Calculated properties

Crystal  Case  Functional  Remark  Isotropic ⁴⁷Ti hyperfine coupling a [MHz]  Axial ⁴⁷Ti hyperfine coupling b (A∥ = a + 2b) [MHz]  Quadrupole coupling eQVzz/h of ⁴⁷Ti [MHz]  Field-gradient asymmetry η  Net spin on the atom (in its Voronoi cell) [electrons]  Net s spin on the atom (in its PAW sphere) [electrons]
anatase titania  nitrogen on the oxygen site, charge +2, spin 1/2, about Cs symmetry, nucleus: Ti with 5 O at 1.84 to 2.09 Å and 1 N at 1.97 Å, 1.97 Å from the atom with the most spin  HSE06  this charge is never the stable one  4.05  0.23  32.6  0.22  -0.023  -0.002